First-principles data

[r2SCAN] InSb (P3m1), N substituting for Sb (NSb), substituted fraction x = 1/18: lattice parameter a = 4.560 Å, c = 7.508 Å, avg. dopant–NN distance (4 neighbors) = 2.267 Å, relative change in volume per atom = -3.984 %